[DFT (PBEsol)] tetragonal MoSnInYS8 (space group I-4m2): enthalpy of formation = -0.60 eV atom⁻¹
[DFT (PBEsol)] cubic MoTiBa2O6 (space group Fm-3m): enthalpy of formation = -2.88 eV atom⁻¹
[revPBE] trigonal SnCuNi2 (space group P3m1) (remark: doubtful: it includes the strain energy of another functional's geometry): enthalpy of formation = -0.05 eV atom⁻¹
[MACE-MPA-0 (machine-learned potential)] rhombohedral Sn2MgCaLi4 (space group R-3m): enthalpy of formation = -0.41 eV atom⁻¹
[DFT-LDA] tetragonal CdSn3O4 (space group P4mm): enthalpy of formation = -1.47 eV atom⁻¹
[DFT (PBE)] Y6FeNi (space group Pmc21): enthalpy of formation = -0.12 eV atom⁻¹
[DFT (PBE)] cubic ReW3O12 (space group Im-3m): enthalpy of formation = -2.00 eV atom⁻¹
[DFT (PBE)] monoclinic AlInPAs (space group Pm) (remark: doubtful: it includes the strain energy of another functional's geometry): enthalpy of formation = -0.38 eV atom⁻¹
[SevenNet-l3i5 (machine-learned potential)] Mg5Zn2O7 (space group R-3m): enthalpy of formation = -2.30 eV atom⁻¹
[DFT (PBEsol)] monoclinic Ni8CoFe2Mn (space group C2/m) (remark: doubtful: it includes the strain energy of another functional's geometry): enthalpy of formation = -0.06 eV atom⁻¹
[DFT (PBE)] tetragonal Ga3O4Cl (space group P4/mmm): enthalpy of formation = -1.22 eV atom⁻¹
[PBE+U] monoclinic FeMnCd3O5 (space group Cm): enthalpy of formation = -1.48 eV atom⁻¹
[DFT-LDA] Hf3Ta2Nb2N7 (space group R3m) (remark: doubtful: it includes the strain energy of another functional's geometry): enthalpy of formation = -1.95 eV atom⁻¹
[PBE+D3(BJ)] wurtzite InSb (space group P6_3mc): enthalpy of formation = -0.05 eV atom⁻¹; vs expt.: InSb (F-43m): formation enthalpy -30.5 kJ/mol (298.15 K)
[DFT (PBE)] orthorhombic Fe3TiB4 (space group Cmcm): enthalpy of formation = -0.45 eV atom⁻¹
[DFT (PBEsol)] L11 NiCu (space group R-3m): enthalpy of formation = 0.01 eV atom⁻¹
[optB88-vdW] orthorhombic In2O3 (space group Pnma) (remark: doubtful: it includes the strain energy of another functional's geometry): enthalpy of formation = -1.60 eV atom⁻¹; vs expt.: In2O3 (Ia-3): formation enthalpy -221.3 kcal/mol (298 K)
[DFT (PBE)] Cu2ZnSiO4 (space group P-3m1) (remark: doubtful: it includes the strain energy of another functional's geometry): enthalpy of formation = -0.93 eV atom⁻¹
[PET-OMat-S (machine-learned potential)] Co2PAs (space group P-6m2): enthalpy of formation = -0.37 eV atom⁻¹
[DFT (PBE)] rhombohedral TiSi3O8 (space group R3m) (remark: doubtful: it includes the strain energy of another functional's geometry): enthalpy of formation = -2.73 eV atom⁻¹
[DFT (PBEsol)] CuSnAl4O8 (space group C2/m): enthalpy of formation = -2.26 eV atom⁻¹
[r2SCAN meta-GGA] Ca2MgOsO6 (space group Fm-3m) (remark: doubtful: it includes the strain energy of another functional's geometry): enthalpy of formation = -2.39 eV atom⁻¹
[PET-MAD-S 1.6 (machine-learned potential)] hexagonal ScBa6Mg (space group P-6m2): enthalpy of formation = 0.18 eV atom⁻¹
[DFT (PBE)] In3GaTe4 (space group I422) (remark: doubtful: it includes the strain energy of another functional's geometry): enthalpy of formation = -0.25 eV atom⁻¹